DFT results

MoRh3Al2(110) surface (space group P4/mmm), 6.1 Å thick film by DFT (PBEsol) -> workfunction 4.77 eV
Y5CuGa4(101) surface (space group P4/mmm), 6.8 Å thick film by r2SCAN+SOC -> workfunction 3.57 eV